When an epsilon-titanium(II) hydride(101) slab [I4/mmm] (7.6 Å thin film) is calculated with DFT-PBE, the film thickness t from the outermost nuclear positions is 6.732 Å and the minimum distance between any two atoms is 1.875 Å.
We ran MACE-MPA-0 (machine-learned potential) on orthorhombic Ti$_{2}$NbN$_{3}$ (titanium niobium nitride) [Immm] and found that its cell volume per atom is 10.0 Å³/atom.